{"compound": "Li2Cu2TeO6 (10-1) surface", "space_group": "C2/m", "system": "terminated by O over 2 O, from the bulk band edges", "method": "r²SCAN", "CBM depth below vacuum [eV]": 4.47}
{"compound": "C10H8N6Se2Zn (130) surface", "space_group": "Cmce", "system": "terminated by H over HSe, C2H (out of C4H2N), N, C, C2HN (out of C4H2N), H, N, Zn, N and HSe, from the bulk band edges", "method": "r²SCAN+rVV10", "CBM depth below vacuum [eV]": 3.91}
{"compound": "YBiO4 (021) surface", "space_group": "C2/c", "system": "terminated by a half-occupied layer of O over O, a half-occupied layer of O and O, from the bulk band edges", "method": "HSE", "CBM depth below vacuum [eV]": 5.19}
{"compound": "La2MgGeO6", "space_group": "R-3", "system": "(10-14) surface, ending in O over O and La2MgGeO2, from the bulk band edges", "method": "HSE", "CBM depth below vacuum [eV]": 1.42}
{"compound": "stannite Cu2MnSnSe4", "space_group": "I-42m", "system": "(103) surface, ending in half a plane of Cu over Se and Mn, from the bulk band edges", "method": "HSE", "CBM depth below vacuum [eV]": 4.98}
{"compound": "schiavinatoite (NbBO4)", "system": "(112) face, terminated by O over O and NbB, from the bulk band edges", "method": "r²SCAN", "CBM depth below vacuum [eV]": 4.92}
{"compound": "CaCoSi2O6 pyroxene (110) surface", "system": "terminated by O over Co, O and Si, from the bulk band edges", "method": "r²SCAN+U", "CBM depth below vacuum [eV]": 3.08}
{"compound": "hulsite (Fe3O2(BO3))", "system": "(001) face, terminated by O over 2 Fe, from the bulk band edges", "method": "r²SCAN+U", "CBM depth below vacuum [eV]": 3.76}